| compound | space group | case | functional | result |
|---|---|---|---|---|
| GeSe | - | 2D form, under an in-plane biaxial strain of -1.5% | HSE06@PBE | conduction band minimum below the vacuum level 3.07 eV |
| ZrNbN2 | P4/mmm | - | GGA-PBEsol | theoretical density 7.924 g/cm³; average nearest-neighbour interatomic distance 2.231 Å; length of lattice vector a 3.157 Å; c-axis lattice parameter 4.462 Å; avg. NN distance at the Zr site (6 neighbors) 2.232 Å |